First-principles data

Within r2SCAN+SOC, orthorhombic Ir5RhAl6 (No. 65) is found to have a formation energy from the elements of -1.0 eV per atom.
orthorhombic plutonium(III) iodide (PuI3) (No. 63) was studied in r2SCAN+D3(BJ), where its formation energy from the elements equals -1.7 eV per atom. Measurements on it find a formation enthalpy of -560 kJ/mol (orthorhombic, 298 K).
orthorhombic BaAl2Se2Te2 (No. 66) was studied in DFT (PBEsol), where its formation energy from the elements equals -1.1 eV per atom.
Within DFT (PBEsol), Ta2V2C3 (C2/m) is found to have a formation energy from the elements of -0.7 eV per atom.
Within PBEsol+D3(BJ), monoclinic CaMgSn2P4O16 (No. 12) (remark: doubtful: it includes the strain energy of another functional's geometry) is found to have a formation energy from the elements of -2.3 eV per atom.
Within MACE-MPA-0 (machine-learned potential), monoclinic In3GaBP2As3 (No. 5) is found to have a formation energy from the elements of -0.1 eV per atom.
orthorhombic YNiGe2 (No. 63) was studied in DFT-LDA (remark: doubtful: it includes the strain energy of another functional's geometry), where its formation energy from the elements equals -0.7 eV per atom.
monoclinic Mn2SbVO6 (No. 14) was studied in r2SCAN meta-GGA (remark: not the ground state), where its formation energy from the elements equals -2.0 eV per atom.
orthorhombic SrMgZn2F8 (No. 65) was studied in HSE06 hybrid DFT, where its formation energy from the elements equals -3.1 eV per atom.
monoclinic Cd2Hg2S3Se (No. 6) was studied in DFT (PBEsol), where its formation energy from the elements equals -0.4 eV per atom.
tetragonal Ti4Zr2Co5Rh (No. 139) was studied in DFT (PBEsol), where its formation energy from the elements equals -0.5 eV per atom.
cubic IrRhZnAl (No. 215) was studied in DFT-LDA (remark: doubtful: it includes the strain energy of another functional's geometry), where its formation energy from the elements equals -0.7 eV per atom.
Mg2GaGe (P21/m) was studied in PET-MAD-S 1.6 (machine-learned potential), where its formation energy from the elements equals -0.2 eV per atom.
tetragonal TaIr (No. 141) was studied in mBEEF (remark: doubtful: it includes the strain energy of another functional's geometry), where its formation energy from the elements equals -0.5 eV per atom.
Within r2SCAN+rVV10, PtNi3Si4 (P21/m) is found to have a formation energy from the elements of -0.5 eV per atom.
Within DFT-LDA, tetragonal ZrTiZnGa (No. 119) (remark: doubtful: it includes the strain energy of another functional's geometry) is found to have a formation energy from the elements of -0.4 eV per atom.
Within PET-OMat-S (machine-learned potential), FeCoNi (Pnma) is found to have a formation energy from the elements of 0.0 eV per atom.
Within r2SCAN+rVV10, tetragonal Ti4Co5Ag (No. 123) (remark: doubtful: it includes the strain energy of another functional's geometry) is found to have a formation energy from the elements of -0.2 eV per atom.
monoclinic Ga2S2Te (No. 9) was studied in PET-OMAD-S+D3(BJ) (machine-learned potential), where its formation energy from the elements equals -0.6 eV per atom.
Within DFT (PBEsol), rhombohedral Y4PtZn2Al (No. 166) is found to have a formation energy from the elements of -0.6 eV per atom.
Within PET-OMat-S (machine-learned potential), rhombohedral Ga2Al3 (No. 166) is found to have a formation energy from the elements of 0.0 eV per atom.
Within N12, trigonal SrCaCu2P2 (No. 164) (remark: doubtful: it includes the strain energy of another functional's geometry) is found to have a formation energy from the elements of -0.7 eV per atom.
Within DFT-LDA, ZnGa2Se4 (Fd-3m) is found to have a formation energy from the elements of -0.5 eV per atom.
Within rVV10, monoclinic YInI6 (No. 5) is found to have a formation energy from the elements of -1.3 eV per atom.
monoclinic LaY5Ir2O14 (No. 12) was studied in DFT (PBEsol), where its formation energy from the elements equals -2.8 eV per atom.
Ti5Co4Cu (P4/mmm) was studied in r2SCAN meta-GGA, where its formation energy from the elements equals -0.4 eV per atom.
Within BEEF-vdW, Ni7PtSn8 (P-3m1) (remark: doubtful: it includes the strain energy of another functional's geometry) is found to have a formation energy from the elements of -0.2 eV per atom.
Within WC, trigonal Li2TeF6 (No. 149) is found to have a formation energy from the elements of -2.4 eV per atom.
Within r2SCAN+SOC, monoclinic SrCa4Ag2 (No. 11) is found to have a formation energy from the elements of -0.2 eV per atom.
monoclinic Ba2SiO2S2 (No. 11) was studied in r2SCAN meta-GGA, where its formation energy from the elements equals -2.6 eV per atom.
Within HSE06 hybrid DFT, orthorhombic CuCo2Sn2 (No. 51) (remark: doubtful) is found to have a formation energy from the elements of 0.0 eV per atom.
Within r2SCAN-L, monoclinic MgSc5N6 (No. 12) (remark: doubtful: it includes the strain energy of another functional's geometry) is found to have a formation energy from the elements of -1.8 eV per atom.